PET-MAD-S 1.6 (machine-learned potential) predicts that Al4InAs3Sb2 (space group Cm) has a polycrystalline longitudinal elastic wave velocity vl of 4.787 km/s, a vt (polycrystal) of 2.690 km/s and a Debye temperature from elastic constants of 298.8 K.

PET-MAD-S 1.6 (machine-learned potential) gives zinc-blende GeSi a polycrystalline longitudinal elastic wave velocity vl of 6.012 km/s, a vt (polycrystal) of 3.484 km/s and a Debye temperature from elastic constants of 414.5 K.

PBEsol gives monoclinic CdMg2OS3Zn (space group Pm, #6) a polycrystalline longitudinal elastic wave velocity vl of 5.299 km/s, a vt (polycrystal) of 2.431 km/s and a Debye temperature from elastic constants of 302.9 K.

PET-OMAD-S+D3(BJ) (machine-learned potential) predicts that monoclinic AsGa2In2P2Sb (space group Cm, #8) has a polycrystalline longitudinal elastic wave velocity vl of 4.324 km/s, a vt (polycrystal) of 2.270 km/s and a Debye temperature from elastic constants of 259.9 K.